First-principles data

According to r²SCAN, Li$_3$MgGeP$_3$ (C222$_1$) has a rigidity modulus of 38 GPa and a Young's modulus of elasticity of 93 GPa.